We ran r2SCANh on monoclinic HgMgZnS$_{2}$Se [Pm] (remark: doubtful: it includes the strain energy of another functional's geometry) and found that its formation energy referenced to the R3m phases of HgZn$_{2}$S$_{2}$Se and HgMg$_{2}$S$_{2}$Se is 4.822 meV per atom.